DFT results

Compound & Case & Theory & Remark & B-F distance at the transition state (a bond that the reaction forms) [Å] & B-Pt distance at the transition state (a bond that the reaction breaks) [Å] & F-Pt distance at the transition state (a bond that the reaction breaks) [Å] & Lower bound on the transition state's imaginary frequency [cm-1] \\
\hline
bare Pt(111) surface & reaction F* + BF2* → BF3 (ligand's removal by a reducing agent's fragment; following BF3 → BF2* + F*; the grafted B is bonded to one Pt of the surface), surface supercell of 1.07 nm² & r2SCAN+rVV10 & its electronic state is in doubt; the saddle may be that of another motion & 4.14 & 2.00 & 2.06 & 72 \\